{"formula": "GeO2 on Ge(001)", "case": "O atom (bonded to 2 Ge at 1.74 to 1.78 Å with an angle of 140°; 3.7 Å from the defect's centre; 1.8 Å into the amorphous GeO2 from the interface) at a Ge dangling bond (backed by three Ge) (charge 0; spin moment 1 μB; 0.8 Å into the Ge from the interface) in a stack", "xc": "HSE06 ΔSCF", "remark": "atoms' shifts narrowly missed their lab check; one small model of the interface; the mean of any spin-split line", "core-level O 1s binding-energy shift (relative to the same atom without the defect) [eV]": -0.03}